Simulation summary

## h-boron nitride, H interstitial neighboring C on the N site, at the measured lattice, charge -1, spin 1/2, about C3v symmetry, nucleus: B with 3 N at 1.45 Å, 3.32 Å from the atom with the most spin, mean of 3 alike
HSE06 results
remark: this charge is never the stable one
e²qQ/h for ¹¹B: 3.63 MHz
asymmetry of the EFG tensor: 0.07
spin-up minus spin-down electron count in the atom's Voronoi cell: 0.021 electrons
l = 0 projected spin population in the atom's PAW sphere: 0.001 electrons
integrated p spin density inside the atomic PAW sphere: 0.012 electrons